First-principles data

- C substituting for Si at the coincidence interface of Si-terminated CoSi2(111) with Ti(0001), one solute atom per 0.86 nm², matched at 7:12 surface cells, rotated by 10.9°, Ti strained by -2.2% and -2.2%: RPBE (remark: the same calculation in r2SCAN missed its lab check; an idealized interface, with no sites tried inside the Ti; the partner has distorted; the fracture surfaces are metastable; the interface was relaxed in a higher electronic state; a lower, rearranged form isn't counted; the conductor would break within itself first) ΔW_sep per solute atom (Rice-Wang), solute on the CoSi₂ fracture surface, negative for embrittlement 1.52 eV
- Si(110), with one F on each top Si atom, etch step (*Si)(*SiF)2SiF + HF(g) → (*SiF)2SiF2 + *SiH (HF breaking the Si-Si back bond), 1.25 nm² cell: RPBE//r2SCAN+rVV10 (remark: not checked against measurements) reactant adsorption energy (negative if bound) 0.07 eV, ΔE (separated reactants → product) -0.40 eV
- As substituting for one Ir atom at a depth of 2.3 Å in Al/Ir-terminated IrAl(110): BEEF-vdW on rescaled rev-vdW-DF2 geometries (remark: the same calculation in rev-vdW-DF2 missed its lab check on pure metals) substitution energy of As for Ir (As referenced to gas-phase AsH₃ minus 3/2 H₂, Ir to solid Ir) 2.13 eV, impurity segregation energy, E(this site) − E(same site type 4.4 Å deep) -0.76 eV
- amorphous In-Ga-Zn oxide (In:Ga:Zn = 2:3:1), Ga atom (neighbours O at 1.81, 1.81, 1.86 and 1.88 Å; nearest metal Zn at 3.15 Å; 4.67 Å from the defect) at an O vacancy (charge +1; the missing O was bonded to 2 Ga and 1 Zn; nearest metals Ga at 1.8 Å, Ga at 1.8 Å, Zn at 2.7 Å, Ga at 3.5 Å and Zn at 3.5 Å): HSE06 on r2SCAN geometries (remark: not checked against measurements; a learned potential made the glass; this method's Ga and In couplings were 30 to 70% too small in two measured radicals; the isotropic part lacks core polarization; this form is never the stable one in HSE06) Fermi contact term of the ⁶⁹Ga nucleus 28.7 MHz, smallest-magnitude principal component of the ⁶⁹Ga HFC tensor 26.3 MHz, ⁶⁹Ga hyperfine tensor eigenvalue of second-largest magnitude 26.8 MHz, largest-magnitude principal value of the ⁶⁹Ga hyperfine tensor 33.0 MHz
- a-Ga-Zn-O (cation ratio Ga:Zn = 5:1), O atom (bonded to 3 Ga at 1.81 to 2.01 Å), melt-quench model no. 1, without defects: r2SCAN with semicore states (remark: such values missed their lab check; a learned potential made the glass) nuclear quadrupole coupling constant C_Q of ¹⁷O 5.77 MHz
- the gas-phase dissociation Ti(NHMe)(OMe)3⁺ → Ti(OMe)3 + NHMe⁺ (rearranged): ωB97M-V//ωB97X-D3(BJ) (remark: not checked against measurements) energy change on dissociation at 0 K 1.49 eV
- wurtzite AlN with Sc on 16.7% of the cation sites, (0001) film at -3% biaxial strain, one quasi-random Al40Sc8N48 cell, single domain: r²SCAN (remark: not checked against measurements) piezoelectric tensor component e33 1.17 C/m2, piezoelectric tensor component e31 -0.77 C/m2, piezoelectric tensor component e15 -0.50 C/m2, clamped-film piezoelectric coefficient e31,f -1.18 C/m2
- Ni3Si (space group Pm-3m), C trapped at a vacancy of Ni, C next to 5 Ni: r2SCAN+rVV10 on rescaled r2SCAN geometries (remark: not checked against measurements) vacancy trapping energy of interstitial carbon neglecting zero-point energy (positive when trapping is favorable) 0.55 eV, zero-point-corrected vacancy binding energy E_bind of interstitial C (ZPE from r2SCAN, positive when binding is favorable) 0.56 eV
- oxygen vacancy in an O-rich W(110)/a-Al₂O₃/W(110) stack (6.2 additional O per nm²), mixed Al/W site (1 Al, 3 W), 1.3 Å from the electrode's outermost plane at interface 1, 8.8×10¹³ cm⁻²: r²SCAN (remark: one site in one model; includes a wider rearrangement of the stack; not checked against measurements) defect formation energy for electrons exchanged with the electrode Fermi level, with respect to O₂ molecules 4.29 eV, energy cost of moving oxygen from this site to an interstitial site deep in the electrode (negative when favourable) 4.66 eV, interface segregation energy of O from this site, nearer interface (negative if favourable) -0.13 eV
- zinc blende Al0.67Sc0.33N with Ca on 4.17% of the cation sites and Si on 4.17% of the cation sites, stress-free, one quasi-random Al28Sc16Si2Ca2N48 cell: r2SCAN+rVV10 effective number of nearest neighbors of Al 4.0, mean bond distance of Al to its bonded neighbours 1.913 Å, effective number of nearest neighbors of Sc 3.9, mean bond distance of Sc to its bonded neighbours 2.072 Å, effective number of nearest neighbors of Ca 4.0, mean bond distance of Ca to its bonded neighbours 2.249 Å
- Re(0001) with a terrace F coverage of 8.6 nm⁻², etch step *ReF3 + *F → ReF4(g) (the Re is an adatom, and takes F from the terrace), surface area of 1.05 nm² per cell: r2SCAN+rVV10 TS Bader partial charge on the reacting F atom -0.67 e
- CH₂C(C)C(C)CH₂_ad → 2 CH₂CC_ad on Ru(101̄5): optB88-vdW//rev-vdW-DF2 (remark: the same calculation in rev-vdW-DF2 missed its lab check) activation energy from the adsorbed reactant 0.87 eV